With r2SCAN+rVV10, we obtain for the TiN/Al0.67Sc0.33N/TiN stack in short circuit ((0001)-oriented wurtzite film, Ti-terminated (111) electrodes) (8 cation planes thick, ordered alloy with zigzag chains of the rarer cation, rock-salt TiN strained to fit the film, single domain, with Si in place of all the outermost cations at its top interface) (remark: not checked against measurements; the electrode is strained by up to 5.6%; an interface reacted) an energy difference between the polarities (polarized up minus down) of -1.13 J/m².

With RPBE on r2SCAN+rVV10 geometries, we obtain for a wurtzite Al0.67Sc0.33N(0001) film sandwiched between two Mo(110) electrodes under short-circuit boundary conditions (8 cation planes thick, ordered alloy with zigzag chains of the rarer cation, bcc Mo strained to fit the film, single domain, with Ti in place of the metal of the electrode's first plane at its top interface) (remark: not checked against measurements; an interface reacted; an energy is sensitive to the k-mesh) an energy difference between the polarities (polarized up minus down) of 1.01 J/m².

Calculations on a shorted capacitor of wurtzite Al0.67Sc0.33N (0001) on Pt(111) and under Nb-ended NbN(111) (8 cation planes thick, ordered alloy with zigzag chains of the rarer cation, fcc Pt and rock-salt NbN strained to fit the film, abrupt single-domain model) with LDA on r2SCAN+rVV10 geometries (remark: not checked against measurements; the top electrode is strained by up to 5.0%) yield an energy difference between the polarities (polarized up minus down) of 2.19 J/m².

Calculations on a shorted FeCAP made of (001)-oriented Pca21 Hf0.5Zr0.5O2 and (100)-oriented, oxygen-terminated IrO2 electrodes (8 cation planes thick, ordered alloy, rutile IrO2 strained to fit the film, abrupt single-domain model, polarization counted from cubic fluorite, with 1 O added for each outermost cation at its top interface) with spin-polarized r2SCAN+rVV10 on geometries relaxed without spin (remark: not checked against measurements) yield an energy difference between the polarities (polarized up minus down) of -0.95 J/m².

Calculations on a ferroelectric o-phase (Pca21) Hf0.5Zr0.5O2 (001) layer between two grounded W (110) contacts (8-cation-layer film, cation-ordered, strained bcc W electrodes matching the film, abrupt single domain, cubic fluorite taken as zero polarization, Ti in place of W in the top electrode's first plane) with RPBE on r2SCAN+rVV10 geometries (remark: not checked against measurements) yield an energy difference between the polarities (polarized up minus down) of 0.93 J/m².

Calculations on a metal-ferroelectric-metal stack of (111)-oriented Pca2_1 Hf0.5Zr0.5O2 and Rh(111) electrodes at zero bias (6 cation planes thick, ordered alloy, fcc Rh strained to fit the film, abrupt single-domain model, polarization counted from cubic fluorite, with 1 O removed for each outermost cation at its top interface) with PBEsol with a finer k-mesh on r2SCAN+rVV10 geometries (remark: not checked against measurements) yield an energy difference between the polarities (polarized up minus down) of 0.39 J/m².

Calculations on a Pca2_1 Hf0.5Zr0.5O2(001) ferroelectric capacitor with RuAl(110) top and bottom electrodes in short circuit (8 cation planes thick, ordered alloy, CsCl-type RuAl strained to fit the film, abrupt single-domain model, polarization counted from cubic fluorite, with 1/2 O removed for each outermost cation at its top interface) with spin-polarized r2SCAN+rVV10 on geometries relaxed without spin (remark: not checked against measurements) yield an energy difference between the polarities (polarized up minus down) of 0.13 J/m².

With PBEsol with a finer k-mesh on r2SCAN+rVV10 geometries, we obtain for a shorted capacitor of polar (Pca21) Hf0.5Zr0.5O2 (001) between Mo(110) electrodes (8 cation planes thick, ordered alloy, bcc Mo strained to fit the film, abrupt single-domain model, polarization counted from cubic fluorite, with Zr in place of all the outermost cations at its top interface) (remark: not checked against measurements) an energy difference between the polarities (polarized up minus down) of -0.02 J/m².